DFT results

perturbation theory for phonon-assisted absorption (PBEsol, moved to HSE06's band edges) gives 3C-SiC a phonon-assisted optical absorption coefficient α at 0.2 eV above the band gap (T = 10 K) of 5 per cm and a phonon-assisted optical absorption coefficient just above the band gap of 7 per cm.

perturbation theory for phonon-assisted absorption (PBEsol, moved to HSE06's band edges) gives AlSb (space group F-43m) a phonon-assisted optical absorption coefficient α at 0.2 eV above the band gap (T = 10 K) of 48.8 per cm and a phonon-assisted optical absorption coefficient just above the band gap of 170.4 per cm.